crystal  space group  case  functional  result  observed
Ta12Nb3Hg3N7  P-31m  -  DFT-r2SCAN  shear modulus 102 GPa; elastic modulus (E) 265 GPa  -
HfZrAgH3  P4/nmm  (105) surface  DFT-r2SCAN  work function Φ 3.98 eV  -
ZrPt2  Pnma  -  DFT-r2SCAN  E_f -1.09 eV per atom  -
NaLuTe2  R-3m  -  r²SCAN+rVV10  magnetic moment 0.00 μ_B/atom  -
Ag2PbHgTe4  R-3m  -  r²SCAN+rVV10  mean atomic volume 27.2 Å³/atom  -
Nb8O9N7  Pmm2  -  DFT-r2SCAN  formation energy with respect to competing phases 82 meV/atom; cohesive energy E_c 6.62 eV per atom; electronic density of states at the Fermi level N(E_F) 0.10 per eV per atom  -
Mn2GaAl3B2  Pmmn  (001) surface plane, slab: large  DFT-r2SCAN  energy of hydrogen adsorption with the regularized-restored SCAN (r²SCAN) functional 0.09 eV; energy of nitrogen adsorption with the regularized-restored SCAN (r²SCAN) functional -1.27 eV; r2SCAN-calculated ΔΔE_ads(H − N) 1.36 eV  -
Sc2Hf3Ir3Cu2Sn2Sb3  R3m  -  DD-r²SCANH with spin-orbit coupling  offset of the lowest direct gap above the band gap computed with DD-r²SCANH 0.36 eV  -
ε-Cu3Sb  -  -  DFT-PBEsol  E_f 0.07 eV per atom  Cu3Sb (phase not stated): formation enthalpy = -2.5 kcal/mol, or -0.0271 eV/atom (298 K)
MnNiAl2  P-3m1  -  DFT-r2SCAN  crystal density 5.09 g/cm³; formation energy with respect to competing phases 59 meV/atom; cohesive energy E_c 4.21 eV per atom; electronic density of states at the Fermi level N(E_F) 0.55 per eV per atom  -
Cs8Sn7TeI8O48  P3  -  DFT-r2SCAN  E_f -1.10 eV per atom  -
AgMg2ZnGaTe5  C222_1  -  r²SCAN+rVV10  E_f -0.62 eV per atom  -
Cu3Ga4Se8  I-4m2  -  r²SCAN+rVV10  magnetic moment 0.00 μ_B/atom  -
PbScIn9Hf(BO3)12  P3  (10-11) surface plane  DFT-r2SCAN  specific surface energy 1.47 J/m2  -
Th2Ta4Al7  R-3m  -  DFT-r2SCAN  magnetic moment 0.00 μ_B/atom  -
InAsO3  Pnma  -  DFT-r2SCAN  crystal density 6.30 g/cm³; formation energy with respect to competing phases 43 meV/atom; cohesive energy E_c 4.27 eV per atom  -